Calculated properties

crystal, symmetry, case, theory, remark, result
AgAuRhSc, "Pmmm, orthorhombic", -, rev-vdW-DF2, -, theoretical band gap 0.0 eV
ReSb₄V, "Cm, monoclinic", -, PBEsol+DMFT, -, long-time d-shell moment in the paramagnet (maximum over sites) 0.424 Bohr magnetons; largest equal-time local magnetic moment of any d shell 1.988 Bohr magnetons; mass enhancement m*/m 1.176
InZnZr₂, "I4/mmm, tetragonal", -, r2SCAN, -, electrical resistivity at 300 K 28 μΩ-cm
CN₂Ni, "R3̄m, rhombohedral", "(0001) biaxial strain, ε = -1.5%", GW (G0W0 from r2SCAN), -, theoretical band gap 2.8 eV
Ag₃Ga, "Pm3̄m, cubic", -, PBEsol, without LO-TO splitting, top zone-centre optical mode 171 1/cm
InGa5Al2Sb8, R3m, -, PET-OMAD-S (machine-learned potential), -, incompressibility 47 GPa
InRb₂S₄Sc, "P2/m, monoclinic", -, PBEsol, -, lowest zone-center optical phonon frequency (negative if imaginary) 60.23 1/cm; average high-frequency dielectric constant 5.929; mean long-wavelength refractive index 2.435
Si2Ge3, R3m, -, HSE06, -, "theoretical direct gap Eg,dir 1.358 eV"